Simulation summary

compound, space group, functional, density [g/cm³], E_hull (compound itself excluded from the hull) [meV atom⁻¹], cohesive energy per atom [eV atom⁻¹]
PbF3, R-3, r²SCAN, 7.92, 29, 3.65
Zn(OH)F (zinc hydroxide fluoride), P63mc, r2SCAN+rVV10, 4.47, 38, 3.75